| Formula | Case | Theory | Remark | Result |
|---|---|---|---|---|
| free-standing (112) slab of tetragonal (P42/nmc) ZrO2 with 8 cation layers | top and bottom surfaces each with 2 H2O added per 37 Å², Miller indices of the 3.6 × 3.6 × 5.2 Å cell | r2SCAN+rVV10 | not checked against measurements; it may have no barrier to the lower form; sensitive to the arrangement of H; only metastable; the k-mesh can miss a band edge | ionisation energy (mean of both faces) 6.99 eV; electron affinity (mean of both faces) 2.24 eV; theoretical band gap (counting any surface states) 4.75 eV |
| a free-standing (100) film of 10 cation layers cut from tetragonal (P42/nmc) Hf0.5Zr0.5O2 | indexed on a 3.6 × 3.6 × 5.2 Å cell, Hf and Zr in alternate planes, bare | one-shot HSE06 on r2SCAN+rVV10 orbitals and geometries | this method missed its lab check; it may have no barrier to the lower form; only metastable; the k-mesh can miss a band edge | ionisation energy (from the bulk band edge, mean of both faces) 7.80 eV |